Computed values

amorphous InGaZnO4 of low density (5.53 g/cm³), O atom (bonded to 1 Ga and 2 Zn; 3.75 Å from the defect) at interstitial H (charge +1; as a hydroxyl; nearest metals Zn at 2.4 Å, Ga at 2.6 Å, Ga at 2.6 Å, In at 3.1 Å and Zn at 3.2 Å) / r2SCAN (remark: not checked against measurements; a learned potential made the glass; without the cell's charged background, about 0.2 eV higher per unit of positive charge; with the core hole its sign may differ) / initial-state O 1s core-level binding energy shift relative to the O average in the defect-free film: 0.03 eV / initial-state chemical shift of the O 1s XPS binding energy from the same atom's defect-free value: 0.13 eV